Calculated properties

formula	symmetry	case	method	remark	result
titanium disilicide (TiSi$_{2}$)	Fddd	fluorine diffusing interstitially, a < b < c setting, along [100], where transport is fastest, in 1 bar F$_{2}$, extrapolated from the dilute limit with compound formation ignored	RPBE + harmonic transition-state theory on rescaled r2SCAN geometries and vibrations	not checked against measurements	log₁₀[Φ/(atoms m⁻¹ s⁻¹)] at 100 °C 9.1; log₁₀[Φ/(atoms m⁻¹ s⁻¹)] at 400 °C 13.0; log₁₀[Φ/(atoms m⁻¹ s⁻¹)] at 800 °C 15.0
one Rh atom adsorbed on Si(111) with each topmost Si atom capped by a single F	-	-	r2SCAN+rVV10	may depend on the cell and k-mesh; an idealized termination	d$_{min}$(adatom–Si) at the saddle point of the lowest-energy hopping path 2.17 Å; elevation above the unadsorbed surface's outermost atom at the activated state of the easiest hop -0.39 Å; atoms-in-molecules (AIM) charge at the saddle point of the minimum-barrier hop -0.92 e; adatom spin moment magnitude (Hirshfeld) at the lowest-barrier hopping saddle point 0.20 μB
amorphous oxide with a metal composition of In:Ga:Zn = 1:1:2	-	O atom (bonded to 2 In and 2 Zn; to 1 In and 2 Zn without the defect; 3.56 Å from the defect) at an O vacancy holding one H (charge -1; as H on metal; the missing O was bonded to 1 In, 1 Ga and 2 Zn; nearest metals Zn at 2.0 Å, Ga at 2.0 Å, In at 2.1 Å, Zn at 2.3 Å and Zn at 3.4 Å)	r2SCAN meta-GGA	such values missed their lab check; a learned potential made the glass; it may ionize in a larger cell; metals trap two of the electrons, and in HSE06 such forms are almost never as stable as charge +1	C_Q (e²qQ/h) of ¹⁷O 2.24 MHz; η (EFG) 0.86
5-layer stack of BN in Ab Ba Cb Bc Cb stacking	-	stacking order: bottom → top, anions: uppercase	rev-vdW-DF2 with spin-orbit coupling	not checked against measurements	site-averaged electrostatic potential difference φ_2 − φ_1 (layers indexed bottom to top) 24.3 mV; site-averaged electrostatic potential difference φ_3 − φ_2 (layers indexed bottom to top) -134.7 mV; site-averaged electrostatic potential difference φ_4 − φ_3 (layers indexed bottom to top) -3.5 mV; site-averaged electrostatic potential difference φ_5 − φ_4 (layers indexed bottom to top) -28.6 mV